Computed values

When Pd5Al (Pmmn) is calculated with MACE-MPA-0 (machine-learned potential), the modulus of rigidity (Hill average) is 40.86 GPa, the VRH Young's modulus is 112.7 GPa, the ν_VRH is 0.379, the polycrystalline P-wave velocity is 4.518 km s⁻¹, the transverse acoustic velocity vT in polycrystalline form is 1.997 km s⁻¹ and the Debye temperature (elastic) is 271.5 K.
We ran r2SCAN+D3(BJ) on ZrNBr (R-3m) and found that its modulus of rigidity (Hill average) is 25.26 GPa, its VRH Young's modulus is 65.60 GPa, its c11 is 173.4 GPa, its c12 is 73.04 GPa and its c13 is 15.94 GPa.
When Ca2IrBiO6 (R-3) is calculated with MACE-MPA-0 (machine-learned potential), the modulus of rigidity (Hill average) is 41.15 GPa, the VRH Young's modulus is 109.5 GPa, the ν_VRH is 0.330, the polycrystalline P-wave velocity is 4.851 km s⁻¹, the transverse acoustic velocity vT in polycrystalline form is 2.441 km s⁻¹ and the Debye temperature (elastic) is 339.1 K.
When KSbN2 (Fd-3m) is calculated with PET-OMAD-S (machine-learned potential), the modulus of rigidity (Hill average) is 26.08 GPa, the VRH Young's modulus is 70.02 GPa, the c11 is 87.39 GPa, the c12 is 67.43 GPa, the c44 is 48.49 GPa and the ν_VRH is 0.343.
We ran PET-OMAD-S (machine-learned potential) on In₄BN₂As₃ (No. 160) and found that its modulus of rigidity (Hill average) is 24.11 GPa, its VRH Young's modulus is 65.53 GPa, its c11 is 101.3 GPa, its c12 is 59.58 GPa, its c13 is 55.44 GPa and its c33 is 169.8 GPa.
When Pt3AgIn2 (P4/mmm) is calculated with PET-OMAD-S (machine-learned potential), the modulus of rigidity (Hill average) is 41.05 GPa, the VRH Young's modulus is 113.5 GPa, the c11 is 197.7 GPa, the c12 is 132.7 GPa, the c13 is 149.5 GPa and the c33 is 194.3 GPa.
We ran MACE-MPA-0 (machine-learned potential) on IrZn₂Ge (No. 194) and found that its modulus of rigidity (Hill average) is 38.12 GPa, its VRH Young's modulus is 104.8 GPa, its c11 is 206.4 GPa, its c12 is 155.3 GPa, its c13 is 82.04 GPa and its c33 is 213.1 GPa.
When Ba3CaS4 (P4/mmm) (on the lattice of Ba3CaSe4) is calculated with r2SCAN meta-GGA, the modulus of rigidity (Hill average) is 21.89 GPa, the VRH Young's modulus is 52.04 GPa, the c11 is 57.61 GPa, the c12 is 14.86 GPa and the c13 is 12.56 GPa.
We ran PET-OMat-S (machine-learned potential) on HfTiCu (No. 65) and found that its modulus of rigidity (Hill average) is 49.90 GPa, its VRH Young's modulus is 130.5 GPa, its ν_VRH is 0.308, its polycrystalline P-wave velocity is 4.378 km s⁻¹, its transverse acoustic velocity vT in polycrystalline form is 2.308 km s⁻¹ and its Debye temperature (elastic) is 298.0 K.
When BaPdSn₂ (No. 63) is calculated with PET-MAD-S 1.6 (machine-learned potential), the modulus of rigidity (Hill average) is 17.08 GPa, the VRH Young's modulus is 45.95 GPa, the ν_VRH is 0.345, the polycrystalline P-wave velocity is 3.175 km s⁻¹, the transverse acoustic velocity vT in polycrystalline form is 1.542 km s⁻¹ and the Debye temperature (elastic) is 170.3 K.
When RbBaCl₃ (No. 127) is calculated with PET-OMAD-S (machine-learned potential), the modulus of rigidity (Hill average) is 6.87 GPa, the VRH Young's modulus is 18.38 GPa, the c11 is 22.37 GPa, the c12 is 19.66 GPa, the c13 is 8.20 GPa and the c33 is 57.94 GPa.
When IrCo8 (I4/mmm) is calculated with SevenNet-0 (machine-learned potential), the modulus of rigidity (Hill average) is 60.00 GPa, the VRH Young's modulus is 163.8 GPa, the c11 is 305.1 GPa, the c12 is 132.6 GPa, the c13 is 176.9 GPa and the c33 is 238.2 GPa.
When ordered CdSe₀.₅Te₀.₅ (No. 31) is calculated with r2SCAN meta-GGA, the modulus of rigidity (Hill average) is 14.78 GPa, the VRH Young's modulus is 40.03 GPa, the ν_VRH is 0.354, the polycrystalline P-wave velocity is 3.416 km s⁻¹ and the transverse acoustic velocity vT in polycrystalline form is 1.623 km s⁻¹.
When BAlPSb (No. 42) is calculated with PET-OMat-S (machine-learned potential), the modulus of rigidity (Hill average) is 50.04 GPa, the VRH Young's modulus is 125.0 GPa, the largest normal-mode wavenumber at the simulation cell's Brillouin-zone center is 597.6 cm⁻¹, the total-energy difference E − E(ordered P4̄m2) is -15.05 meV/atom, the ν_VRH is 0.249 and the calculated Vickers hardness (empirical relation) is 7.556 GPa.
We ran PET-OMat-S (machine-learned potential) on Ca₂Pt₂Hg (No. 71) (in the Ca₂Pt₂Zn lattice) and found that its modulus of rigidity (Hill average) is 26.03 GPa, its VRH Young's modulus is 72.20 GPa, its ν_VRH is 0.387, its polycrystalline P-wave velocity is 3.685 km s⁻¹, its transverse acoustic velocity vT in polycrystalline form is 1.583 km s⁻¹ and its Debye temperature (elastic) is 191.7 K.
We ran PET-OMat-S (machine-learned potential) on MnCu₅ (No. 38) (remark: not the ground state) and found that its modulus of rigidity (Hill average) is 47.48 GPa, its VRH Young's modulus is 117.0 GPa, its ν_VRH is 0.232, its polycrystalline P-wave velocity is 4.001 km s⁻¹, its transverse acoustic velocity vT in polycrystalline form is 2.364 km s⁻¹ and its Debye temperature (elastic) is 339.3 K.
When IrRh₆Cd (No. 123) is calculated with DFT (PBEsol), the modulus of rigidity (Hill average) is 132.9 GPa, the VRH Young's modulus is 340.6 GPa, the c11 is 407.2 GPa, the c12 is 194.3 GPa, the c13 is 189.3 GPa and the c33 is 374.1 GPa.
When Zr2TiCo3Cu6 (Cmmm) is calculated with EAM (force field) (remark: doubtful: it relaxed to a cell whose proportions differ from the given one's by over 8%), the modulus of rigidity (Hill average) is 23.84 GPa, the VRH Young's modulus is 67.23 GPa, the largest normal-mode wavenumber at the simulation cell's Brillouin-zone center is 311.5 cm⁻¹, the total-energy difference E − E(ordered Fmmm) is -0.587 meV/atom, the ν_VRH is 0.410 and the polycrystalline P-wave velocity is 4.370 km s⁻¹.
We ran PET-OMat-S (machine-learned potential) on HgIn4Sb4Se (R3m) and found that its modulus of rigidity (Hill average) is 16.01 GPa, its VRH Young's modulus is 42.32 GPa, its c11 is 65.20 GPa, its c12 is 28.77 GPa, its c13 is 23.87 GPa and its c33 is 71.54 GPa.
We ran PET-OMAD-S (machine-learned potential) on ordered Cd₀.₄Hg₀.₆S₀.₆Se₀.₄ (No. 44) and found that its modulus of rigidity (Hill average) is 13.88 GPa, its VRH Young's modulus is 38.38 GPa, its ν_VRH is 0.383, its polycrystalline P-wave velocity is 3.283 km s⁻¹, its transverse acoustic velocity vT in polycrystalline form is 1.429 km s⁻¹ and its Debye temperature (elastic) is 161.3 K.
When MnFe₂ (No. 69) is calculated with MEAM (force field), the modulus of rigidity (Hill average) is 74.23 GPa, the VRH Young's modulus is 193.1 GPa, the ν_VRH is 0.301, the polycrystalline P-wave velocity is 5.797 km s⁻¹, the transverse acoustic velocity vT in polycrystalline form is 3.094 km s⁻¹ and the Debye temperature (elastic) is 450.8 K.
When ordered HgS₀.₅Te₀.₅ (No. 122) is calculated with Stillinger-Weber (force field), the modulus of rigidity (Hill average) is 16.74 GPa, the VRH Young's modulus is 45.35 GPa, the c11 is 69.30 GPa, the c12 is 45.45 GPa, the c13 is 42.70 GPa and the c33 is 67.49 GPa.
We ran SevenNet-l3i5 (machine-learned potential) on AuRhO₂ (No. 166) and found that its modulus of rigidity (Hill average) is 38.53 GPa, its VRH Young's modulus is 107.1 GPa, its c11 is 195.0 GPa, its c12 is 119.8 GPa, its c13 is 144.3 GPa and its c33 is 317.2 GPa.
When 1T-Lu2CCl2 (P-3m1) is calculated with MACE-MPA-0+D3(BJ) (machine-learned potential), the modulus of rigidity (Hill average) is 19.31 GPa, the VRH Young's modulus is 49.29 GPa, the c11 is 136.5 GPa, the c12 is 38.96 GPa, the c13 is 3.38 GPa and the c33 is 39.28 GPa.
When PbGeBr₄ (No. 10) is calculated with rVV10, the modulus of rigidity (Hill average) is 9.03 GPa, the VRH Young's modulus is 23.50 GPa, the ΔE relative to C2 is 0.300 meV/atom and the ν_VRH is 0.301.
We ran r2SCAN+D3(BJ) on Y2S2Se (R-3m) (on the lattice of Bi2S2Se) and found that its modulus of rigidity (Hill average) is 13.82 GPa, its VRH Young's modulus is 35.00 GPa, its c11 is 95.93 GPa, its c12 is 26.82 GPa and its c13 is 5.98 GPa.
When PbSrPBr (R3m) is calculated with PET-OMat-S (machine-learned potential), the modulus of rigidity (Hill average) is 12.20 GPa, the VRH Young's modulus is 30.34 GPa, the c11 is 54.40 GPa, the c12 is 15.36 GPa, the c13 is 8.00 GPa and the c33 is 23.44 GPa.
When LiZrCoSi (No. 215) is calculated with MACE-MPA-0 (machine-learned potential), the modulus of rigidity (Hill average) is 58.73 GPa, the VRH Young's modulus is 153.1 GPa, the largest normal-mode wavenumber at the simulation cell's Brillouin-zone center is 544.8 cm⁻¹, the total-energy difference E − E(ordered F4̄3m) is 146.8 meV/atom, the ν_VRH is 0.303 and the polycrystalline P-wave velocity is 6.019 km s⁻¹.
When Ti₃MoAl₂ (No. 164) is calculated with EAM (force field), the modulus of rigidity (Hill average) is 30.71 GPa, the VRH Young's modulus is 83.86 GPa, the c11 is 165.7 GPa, the c12 is 79.59 GPa, the c13 is 64.54 GPa and the c33 is 184.6 GPa.
When CoAg4Cu5 (P3m1) is calculated with EAM (force field), the modulus of rigidity (Hill average) is 31.54 GPa, the VRH Young's modulus is 86.76 GPa, the c11 is 158.0 GPa, the c12 is 104.1 GPa, the c13 is 81.42 GPa and the c33 is 196.3 GPa.
We ran PET-OMat-S (machine-learned potential) on CrPt₄AuP (No. 123) and found that its modulus of rigidity (Hill average) is 54.12 GPa, its VRH Young's modulus is 147.0 GPa, its c11 is 237.1 GPa, its c12 is 172.8 GPa, its c13 is 116.4 GPa and its c33 is 271.2 GPa.
We ran MACE-MPA-0 (machine-learned potential) on V₂FeGa (No. 40) and found that its modulus of rigidity (Hill average) is 57.30 GPa, its VRH Young's modulus is 151.1 GPa, its ν_VRH is 0.318, its polycrystalline P-wave velocity is 5.368 km s⁻¹, its transverse acoustic velocity vT in polycrystalline form is 2.771 km s⁻¹ and its Debye temperature (elastic) is 396.4 K.